First-principles data

Q: What does HSE06 give for the neutral point defect v_As in hexagonal Cs3As in P6_3cm, No. 185 (in the cesium-rich limit, using a cell of 24 atoms) (remark: doubtful: it includes the strain energy of another functional's geometry)?
A: The formation energy is 1.26 eV.

Task: estimate the r2SCAN result for the neutral point defect v_Zn in tetragonal Ga5ZnSc in P4/mmm, No. 123 (28-atom cell, chemical potentials of the pure elements).
Answer: formation energy -0.47 eV